an orthorhombic (Pca2_1) Hf0.5Zr0.5O2(001) ferroelectric capacitor with Mo(110) electrodes at zero bias (8 cation planes thick, ordered alloy, bcc Mo strained to fit the film, abrupt single-domain model, polarization counted from cubic fluorite, with Sr in place of all the outermost cations and 1 O removed for each outermost cation at its top interface, polarized toward the top interface, at the interface that the polarization points toward) was studied in r2SCAN+rVV10 (remark: not checked against measurements; the film became distorted at an interface; the film reconstructed here), where its number of contacts from film Sr to electrode Mo, normalized by interface area equals 22.7 per nm², its minimum Sr(film)–Mo(electrode) interatomic distance d_min equals 3.34 angstrom and its average Sr(film)–Mo(electrode) contact distance equals 3.75 angstrom. Within PBEsol on HSE06 geometries, antisite Ga on the As sublattice paired with substitutional S on the As site in zinc-blende GaAs (charge +1, spin 1, about Cs symmetry, nucleus: Ga with 1 Ga at 2.39 Å, 2 As at 2.47 Å and 1 S at 2.50 Å, 2.39 Å from the atom with the most spin) (remark: the ground state is unsure; the isotropic part lacks core polarization) is found to have an isotropic hf interaction constant a of ⁶⁹Ga of -52.1 MHz and a Ga-69 dipolar hyperfine constant A_dip (A∥ = A_iso + 2A_dip) of 1.59 MHz. Within ωB97X-D3(BJ), the pre-reaction complex of the gas-phase protolysis TaBr5 + CH3CH(CH3)OH → Ta(CH3CH(CH3)O)Br4 + HBr (singlet state) is found to have an entropy relative to the separated reactants at 298 K and 1 bar of -166.6 J/(mol K) and a sum of Hirshfeld atomic charges Σq over the fragment from reactant 1 of -0.24 e. Gd on Al's site in Al8SbAs7 in F-43m (an ordered alloy, on the 16e site with 4 As neighbours at a mean 2.48 Å, with the pure elements as reservoirs) was studied in rev-vdW-DF2 with HSE06 band edges (remark: the guest's 4f shell is frozen; not checked against measurements), where its energy of defect formation with the Fermi level at the gap centre equals -0.05 eV and its most stable charge state with the Fermi level at midgap equals 0.00 e. Within r2SCAN+rVV10//rev-vdW-DF2, the reaction CH3CH(CH3)OH* → CH3C(CH3)OH* + H* on Ir(111) precovered with 2.9 PF3 per nm² (1.03 nm² cell) (remark: the same calculation in rev-vdW-DF2 missed its lab check on clean surfaces' barriers) is found to have an activation energy from the adsorbed reactant of 0.81 eV and a transition-state destabilization relative to the clean surface, both energies referenced to the gas (positive = less stable) of -0.07 eV. Within PBEsol on HSE06 geometries, an O vacancy with added N (charge -1; 0.9 Å into the amorphous InGaZn4O7 from the interface; nearest its centre are N at 0.0 Å, Ga at 1.9 Å and Zn at 2.0 Å) in a stack of amorphous InGaZn4O7 capped with amorphous HfO2 (remark: atoms' shifts narrowly missed their lab check; one small model of the interface) is found to have a defect-induced initial-state O 1s CLS of a single atom at 3.1 Å from the centre of the defect of -0.24 eV, a defect-induced initial-state O 1s CLS of a single atom at 3.2 Å from the centre of the defect of -0.06 eV, an average initial-state O 1s BE shift due to the defect for 2 atoms 3.3 Å from its center of -0.08 eV, a defect-induced initial-state Zn 2p CLS of a single atom at 3.4 Å from the centre of the defect of -0.17 eV, a defect-induced initial-state O 1s CLS of a single atom at 3.4 Å from the centre of the defect of -0.02 eV and a defect-induced chemical shift of the oxygen 1s binding energy (initial state, one atom, lower-valued of 2 environments at 3.5 Å from the defect centre) of -0.12 eV. Substitutional Sn on the Hf site in HfB2 in P6/mmm was studied in PBEsol on r2SCAN geometries (remark: not checked against measurements; may not be converged with the cell's size), where its Sn impurity formation energy, referenced to bulk Sn and bulk Hf equals 7.06 eV. Within r2SCAN with HSE06 band edges, a Fe interstitial in Ta3N5 in Cmcm (remark: a lower state may be missing; less sure for a partly filled d or f shell; a charge may not be stable) is found to have an E(+4/+3) - E_VBM of 0.62 eV, an E_CBM - E(+4/+3) of 1.65 eV, an E(+3/+2) - E_VBM of 0.75 eV and an E_CBM - E(+3/+2) of 1.52 eV. Within r2SCAN ΔSCF on r2SCAN+rVV10 geometries, a Cl atom (in ClH3NSi; bonded to Si) of the adsorbed product of the step O-SiHCl2* + NH3 → O-SiHCl(NH2)* + HCl (earlier: SiHCl3 binds at O-H and loses Cl as HCl) on α-cristobalite SiO2(101) with 4.9 Q³ silanols/nm² (surface concentration Γ = 0.61 nm⁻²) (remark: not checked against measurements; the product may have lower forms) is found to have a Cl 2p3/2 core-level shift (CLS) from the line of Cl bound to Si in gas-phase SiHCl3 of -0.60 eV, a Cl 2p3/2 CLS in the initial-state approximation, relative to Cl bonded to Si in isolated SiHCl3 molecules of -0.01 eV and a final-state contribution to the Cl 2p3/2 core-level shift relative to Cl bonded to Si in gas-phase SiHCl3 of -0.59 eV. Substitutional Li on the Al site paired with substitutional Ti on the Al site in wurtzite AlN in P63mc (charge +1, spin 1, about C1 symmetry, nucleus: Al with 4 N at 1.86 to 1.89 Å, 1.89 Å from the atom with the most spin) was studied in r2SCAN on HSE06 geometries (remark: the ground state is unsure; the sign means little, as η is near 1), where its ²⁷Al C_Q equals -3.62 MHz. Within r2SCAN, an O atom (bonded to 2 In, 1 Ga and 1 Zn; 2.71 Å from the defect) at an O vacancy with one H 2.3 Å away (charge -1; as H on metal; the missing O was bonded to 3 In and 1 Ga; the metals nearest to the vacant site are Ga at 1.8 Å, In at 2.1 Å, In at 2.3 Å, In at 2.7 Å and Zn at 3.0 Å) in amorphous indium gallium zinc oxide with an atomic ratio of In:Ga:Zn = 3:1:2 (remark: not checked against measurements; a learned potential made the glass; the structure isn't a minimum in HSE06; it may ionize in a larger cell; metals trap two of the electrons, and in HSE06 such forms are almost never as stable as charge +1; without the cell's charged background, about 0.2 eV higher per unit of positive charge; with the core hole its sign may differ) is found to have an initial-state ΔBE(O 1s) vs. the O mean in the defect-free film of -0.31 eV and an O 1s binding energy shift in the initial-state approximation, relative to the same atom without the defect of 0.14 eV. gaseous Mo(MeCp)(CO)2 (name: dicarbonyl(methylcyclopentadienyl)molybdenum) was studied in G0W0@ωB97X-D3(BJ)//ωB97X-D3(BJ) (remark: not checked against measurements), where its binding energy of occupied level 7, counted from the highest, with levels of like energy grouped equals 13.2 eV, its binding energy of occupied level 8, counted from the highest, with levels of like energy grouped equals 13.5 eV, its binding energy of occupied level 9, counted from the highest, with levels of like energy grouped equals 14.0 eV, its binding energy of occupied level 10, counted from the highest, with levels of like energy grouped equals 14.1 eV, its binding energy of occupied level 11, counted from the highest, with levels of like energy grouped equals 14.5 eV and its binding energy of occupied level 12, counted from the highest, with levels of like energy grouped equals 14.6 eV. rock salt GaN with Li on 2.08% of the cation sites and Hf on 4.17% of the cation sites (stress-free, one quasi-random Ga45Hf2LiN48 cell) was studied in r2SCAN+rVV10, where its effective coordination of N atoms equals 5.9 and its average first-shell bond length of N equals 2.112 angstrom. Within G0W0@ωB97X-D3(BJ)//ωB97X-D3(BJ), gaseous P(OMe) (name: methoxophosphorus) (remark: not checked against measurements) is found to have a binding energy of occupied level 13, counted from the highest, with levels of like energy grouped of 32.2 eV. an intermediate of the gas-phase reaction Hf(CH3O)3Cp + SiH(OSiH3)3 → HfH(CH3O)2Cp + Si(OCH3)(OSiH3)3 (singlet, with both the old and the new bonds; second reactant: a molecular model of a hydride; surface modeled: silica) was studied in ωB97X-D3(BJ), where its entropy relative to the separated reactants at 298 K and 1 bar equals -232.4 J/(mol K), its r_Hf–Si (extra reactant–reactant bond) equals 3.09 angstrom, its Hf–Si Mayer BO (additional inter-reactant bond) equals 0.14 and its sum of Hirshfeld atomic charges Σq over the fragment from reactant 1 equals 0.25 e. a shorted capacitor of polar (Pca21) HfO2 (001) between B-ended TiB2(0001) electrodes (8 cation planes thick, AlB2-type TiB2 strained to fit the film, abrupt single-domain model, polarization counted from cubic fluorite) was studied in r2SCAN+rVV10 (remark: the same calculation in HSE06 missed its lab check), where its hole Schottky barrier height with polarization pointing toward the interface equals 1.85 eV. A Ga atom (bonded to 4 O at 1.81 to 1.91 Å) in amorphous indium gallium zinc oxide with an atomic ratio of In:Ga:Zn = 1:3:6 (melt-quench model no. 5, without defects) was studied in r2SCAN (remark: such values missed their lab check; a learned potential made the glass; the sign means little, as η is near 1), where its ⁷¹Ga quadrupole coupling C_Q (eQV_zz/h) equals 17.7 MHz and its quadrupole asymmetry parameter η equals 0.99. Within r2SCAN, S on Te's site at the Te core of the 30° Shockley partial in CdTe in F-43m (Burgers vector 1/6⟨112⟩, line along ⟨110⟩, glide plane (111), lowest core structure found, one defect per 18.5 Å of line) is found to have a shortest interatomic distance from S in the bulk crystal (charge state 0) of 2.60 angstrom, a Löwdin partial charge of S in the bulk for the 0 charge state of -1.10 e and a ΔV_rel (bulk, q = 0) of -22.9 Å^3. Within r2SCAN+rVV10//rev-vdW-DF2, Sc(MeCp)3 adsorbed on Al/Sc-terminated Al3Sc(111) precovered with 2.0 (MeCp) per nm² (simulation cell of 2.03 nm² in the surface plane) (remark: the same calculation in rev-vdW-DF2 missed its lab check on clean surfaces; the surface itself rearranges) is found to have an adsorption energy ΔE_ads (exothermic negative) of -1.05 eV and a change in E_ads with respect to the pristine surface (positive = less strongly bound) of 0.59 eV. The reaction Y* + 3 HCl(g) + CH3CN(g) → Y vacancy holding 3 H + YCl3(CH3CN)(g) at a top Y atom (originally bonded to 5 O) on bare bixbyite Y2O3(111) (1.94 nm² cell) was studied in HSE06-D3(BJ)//r2SCAN+rVV10 (remark: not checked against measurements), where its overall ΔE per removed atom equals -1.52 eV. Within RPBE on r2SCAN geometries, Cu migration by the vacancy mechanism in IrAl in Pm-3m (on Al's site, paired with a vacancy of Al) (remark: not checked against measurements; may not be converged with the cell's size) is found to have a binding energy of the solute–vacancy pair (positive values mean binding) of -0.24 eV. Within r2SCAN, substitutional Y on the La site paired with substitutional Y on the La site in A-La2O3 (charge state 0) is found to have an O Bader charge (one atom, 4.6 Å from the defect center) of -1.45 e, an avg. Bader charge (2 La sites, 4.7 Å from defect center) of 2.09 e and an avg. Bader charge (2 La sites, 5.9 Å from defect center) of 2.09 e. Within HSE06 on r2SCAN geometries, an In atom (bonded to 5 O at 2.00 to 2.33 Å) in amorphous In-Ga-Zn oxide (In:Ga:Zn = 4:1:1) (defect-free, quenched sample 6) (remark: such values missed their lab check, which had only other elements; a learned potential made the glass) is found to have a QCC C_Q for In-115 of 280 MHz. The band of the bend of SiH bonded to Ge and two Si (4 modes per cell) at the reacting site after the step Si2H6(g) → Si2H5* + H* (at two bonded surface atoms (bare Si and bare Ge)) on otherwise H-covered Si(110) (1.3 nm² cell) was studied in PBEsol (remark: the product may have lower forms), where its harmonic band position averaged over modes with intensities as weights equals 590 cm^-1.